First-principles data

layer of I adatoms on the Si-terminated (110) surface of Mo5Si3, simulation cell of 1.01 nm² in the surface plane by optB88-vdW//rev-vdW-DF2 (remark: not checked against measurements) → mean formation energy per adsorbate (1.0 per nm², against I2(g)) -1.98 eV, mean formation energy per adsorbate (2.0 per nm², against I2(g)) -1.96 eV, mean formation energy per adsorbate (3.0 per nm², against I2(g)) -1.93 eV, mean formation energy per adsorbate (4.0 per nm², against I2(g)) -1.76 eV, mean formation energy per adsorbate (5.0 per nm², against I2(g)) -1.66 eV, mean formation energy per adsorbate (6.0 per nm², against I2(g)) -1.59 eV
(CH3)3CN/W(110), simulation cell of 1.78 nm² in the surface plane by r2SCAN+rVV10//rev-vdW-DF2 (remark: not checked against measurements) → mean formation energy per adsorbate (3.9 per nm², against CH4(g), NH3(g) and H2(g)) 1.33 eV
cyclopentadienyl (Cp) adlayer on Mo(321), simulation cell of 1.11 nm² in the surface plane by RPBE//rev-vdW-DF2 (remark: not checked against measurements; a forced packing, past saturation) → mean formation energy per adsorbate (4.5 per nm², against CH4(g) and H2(g)) 6.45 eV, mean formation energy per adsorbate (5.4 per nm², against CH4(g) and H2(g)) 7.02 eV
layer of adsorbed OH on Si-terminated TiSi(210) (lattice parameters b < c < a), simulation cell of 0.97 nm² in the surface plane by r2SCAN+rVV10//rev-vdW-DF2 (remark: not checked against measurements) → mean formation energy per adsorbate (1.0 per nm², against H2O(g) and H2(g)) -0.98 eV, mean formation energy per adsorbate (4.1 per nm², against H2O(g) and H2(g)) -1.05 eV, mean formation energy per adsorbate (6.2 per nm², against H2O(g) and H2(g)) -1.01 eV
acetylacetonate (acac) adlayer on Ru(0001), 1.59 nm² cell, acac: acetylacetonate by rev-vdW-DF2 (remark: not checked against measurements; a forced packing, past saturation) → mean formation energy per adsorbate (5.0 per nm², against CH4(g), H2O(g) and H2(g)) 4.99 eV
adlayer of IrCp on Al/Ir-terminated IrAl(110), simulation cell of 1.79 nm² in the surface plane by RPBE//rev-vdW-DF2 (remark: not checked against measurements) → mean formation energy per adsorbate (3.9 per nm², against Ir(s), CH4(g) and H2(g)) 7.19 eV, mean formation energy per adsorbate (4.5 per nm², against Ir(s), CH4(g) and H2(g)) 7.58 eV, mean formation energy per adsorbate (5.0 per nm², against Ir(s), CH4(g) and H2(g)) 7.89 eV, mean formation energy per adsorbate (5.6 per nm², against Ir(s), CH4(g) and H2(g)) 8.17 eV
an adlayer of atomic Cl on Si-terminated PtSi(011) (axes b < a < c), 1.58 nm² cell by RPBE//rev-vdW-DF2 (remark: not checked against measurements) → mean formation energy per adsorbate (7.6 per nm², against Cl2(g)) -1.62 eV
Ni adlayer on the mixed Al/Ni-terminated NiAl(110) surface, simulation cell of 0.94 nm² in the surface plane by rev-vdW-DF2 (remark: not checked against measurements; lies above a mixture of thinner and denser layers in rev-vdW-DF2) → mean formation energy per adsorbate (4.3 per nm², against Ni(s)) 0.66 eV, mean formation energy per adsorbate (8.5 per nm², against Ni(s)) 0.44 eV, mean formation energy per adsorbate (12.8 per nm², against Ni(s)) 0.32 eV